We ran r2SCAN+rVV10 with the gap of HSE06, with independent particles on rhombohedral Cd$_3$MgGe$_2$Te$_3$Se$_3$ [R3m, no. 160] and found that its highest principal refractive index n$_{max}$ (1550 nm) is 3.75. When hexagonal MoN$_2$H$_2$ [P6$_3$/mmc, no. 194] is calculated with r2SCAN+rVV10 with the gap of HSE06, with independent particles, the highest principal refractive index n$_{max}$ (1550 nm) is 3.25. When zinc-blende InP [F$\bar{4}$3m, no. 216] is calculated with r2SCAN with the gap of HSE06, with independent particles, the highest principal refractive index n$_{max}$ (1550 nm) is 3.03. When trigonal SnCdTe$_2$ [P3m1, no. 156] is calculated with r2SCAN+rVV10 with the gap of HSE06, with independent particles, the highest principal refractive index n$_{max}$ (1550 nm) is 3.77. We ran r2SCAN+rVV10 with the gap of HSE06, with independent particles on hexagonal WBeN$_2$ [P6$_3$mc, no. 186] and found that its highest principal refractive index n$_{max}$ (1550 nm) is 3.37. When rhombohedral Ir$_4$Ga$_3$As$_3$Se$_6$ [R$\bar{3}$, no. 148] is calculated with r2SCAN+rVV10 with the gap of HSE06, with independent particles, the highest principal refractive index n$_{max}$ (1550 nm) is 4.08. When Cd2Ge2Te3Se [R3m] is calculated with r2SCAN+rVV10 with the gap of HSE06, with independent particles, the highest principal refractive index n$_{max}$ (1550 nm) is 4.28. When tetragonal Sn$_2$Rh$_3$TiZr$_2$Li$_3$Ge [I$\bar{4}$m2, no. 119] is calculated with r2SCAN+rVV10 with the gap of HSE06, with independent particles, the highest principal refractive index n$_{max}$ (1550 nm) is 4.20. When trigonal W$_2$HgSe$_4$ [P$\bar{3}$m1, no. 164] is calculated with r2SCAN+rVV10 with the gap of HSE06, with independent particles, the highest principal refractive index n$_{max}$ (1550 nm) is 4.17. When YAsO3 [P21/c] (gap: HSE06, wavelength: 1550, height: 310) is calculated with r2SCAN+rVV10 with the gap of HSE06, with independent particles, the highest principal refractive index n$_{max}$ (1550 nm) is 2.06. When orthorhombic GeSiB$_6$ [Imma, no. 74] is calculated with r2SCAN with the gap of HSE06, with independent particles, the highest principal refractive index n$_{max}$ (1550 nm) is 3.40. We ran r2SCAN+rVV10 with the gap of HSE06, with independent particles on Zn6GaAlSb4Te5 [P21] (gap: HSE06, wavelength: 1550, height: 310) and found that its highest principal refractive index n$_{max}$ (1550 nm) is 3.16. When monoclinic AgGeSbSe$_3$ [P2$_1$/c, no. 14] is calculated with r2SCAN with the gap of HSE06, with independent particles, the highest principal refractive index n$_{max}$ (1550 nm) is 3.60. When Ga3Mo4Se10S [P321] is calculated with r2SCAN+rVV10 with the gap of HSE06, with independent particles, the highest principal refractive index n$_{max}$ (1550 nm) is 3.46. We ran r2SCAN+rVV10 with the gap of HSE06, with independent particles on monoclinic Ga$_2$Ag$_2$Te$_3$Se [C2, no. 5] and found that its highest principal refractive index n$_{max}$ (1550 nm) is 3.04. We ran r2SCAN with the gap of HSE06, with independent particles on CuGaGeSiAs2P2 [P1] and found that its highest principal refractive index n$_{max}$ (1550 nm) is 3.59.